Simulation summary

Compound & Space group & Theory & Result & experiment \\
\hline
ZnO & F-43m & DFT-HSE06 & calculated minimum vertical band gap 2.386 eV & band gap 3.27 eV (zinc blende) \\
Y2Ru2Ga & Immm & DFT-PBEsol & enthalpy of formation -0.5 eV per atom & - \\